MnCo<sub>3</sub>Pt<sub>2</sub>Ni<sub>2</sub> (P-4m2), at 4 GPa; r2SCAN; N(E) within ~0.2 eV of E<sub>F</sub>: 0.560 states/eV per atom; near-E<sub>F</sub> spin polarization: -50.71 %; largest atomic spin magnetic moment: 3.732 μB
Fe<sub>3</sub>Co<sub>4</sub>Pt<sub>3</sub> (P3m1); r2SCAN; N(E) within ~0.2 eV of E<sub>F</sub>: 0.676 states/eV per atom; near-E<sub>F</sub> spin polarization: -56.75 %; largest atomic spin magnetic moment: 2.931 μB
La<sub>2</sub>Co<sub>4</sub>InGa<sub>3</sub> (P-4m2), +0.5% [001] uniaxial strain; r2SCAN; N(E) within ~0.2 eV of E<sub>F</sub>: 0.602 states/eV per atom; E(ε) − E(0): 0.075 meV per atom; longitudinal stress in uniaxial tension (+) or compression (−): 0.462 GPa
cubic Laves phase NbCo<sub>2</sub>, uniaxially strained by -3.6% along [111], zero transverse strain; PBEsol; N(E) within ~0.2 eV of E<sub>F</sub>: 1.498 states/eV per atom; E(ε) − E(0): 25.47 meV per atom; longitudinal stress in uniaxial tension (+) or compression (−): -19.08 GPa
Ge<sub>3</sub>SiC<sub>2</sub> (Imm2); OFR2; N(E) within ~0.2 eV of E<sub>F</sub>: 0.229 states/eV per atom
AlTe (aluminum monotelluride) (Fm-3m), cell parameters taken from InTe; PBEsol; N(E) within ~0.2 eV of E<sub>F</sub>: 0.527 states/eV per atom; avg. Fermi velocity v<sub>F</sub>: 8.549 10⁵ m/s
Pd<sub>2</sub>Pt<sub>6</sub>In (Imm2); r²SCAN+SOC; N(E) within ~0.2 eV of E<sub>F</sub>: 0.968 states/eV per atom
CsHg (Pm-3m); r²SCAN+rVV10+SOC; N(E) within ~0.2 eV of E<sub>F</sub>: 1.065 states/eV per atom; avg. Fermi velocity v<sub>F</sub>: 4.641 10⁵ m/s
TiNi3 (I4/mmm); r2SCAN; N(E) within ~0.2 eV of E<sub>F</sub>: 0.711 states/eV per atom; avg. Fermi velocity v<sub>F</sub>: 2.416 10⁵ m/s; energy per atom referenced to the P63/mmc structure: 65.04 meV per atom
TaS<sub>2</sub> (tantalum disulfide) (R-3m); r²SCAN+D3(BJ); N(E) within ~0.2 eV of E<sub>F</sub>: 0.507 states/eV per atom
TaIr<sub>2</sub>In (P4/mmm), cell parameters taken from TaCo<sub>2</sub>In; PBEsol; N(E) within ~0.2 eV of E<sub>F</sub>: 1.097 states/eV per atom; avg. Fermi velocity v<sub>F</sub>: 3.210 10⁵ m/s
Au<sub>2</sub>NiIn (I4/mmm); PBEsol; N(E) within ~0.2 eV of E<sub>F</sub>: 0.481 states/eV per atom; avg. Fermi velocity v<sub>F</sub>: 7.792 10⁵ m/s
PbHg4S5 (I4/mmm), at 1 GPa; r2SCAN; N(E) within ~0.2 eV of E<sub>F</sub>: 0.242 states/eV per atom
RuRhCo<sub>2</sub>Al<sub>4</sub> (I4/mmm), +0.75% (001) biaxial strain; LDA; N(E) within ~0.2 eV of E<sub>F</sub>: 0.297 states/eV per atom
MgZnSiAl<sub>2</sub> (I4mm); HSEsol; N(E) within ~0.2 eV of E<sub>F</sub>: 0.268 states/eV per atom
TaWIr<sub>6</sub> (P-6m2), +1% (0001) biaxial strain; BEEF-vdW; N(E) within ~0.2 eV of E<sub>F</sub>: 0.498 states/eV per atom; E(ε) − E(0): 5.756 meV per atom; mean biaxial stress (tension positive): 6.298 GPa